Computed values

With DFT-LDA, we obtain for monoclinic ordered Sn₀.₁₂₅Si₀.₃₇₅Ge₀.₅ [No. 8] (+1.5% (100) biaxial strain) a calculated bandgap of 0.00 eV.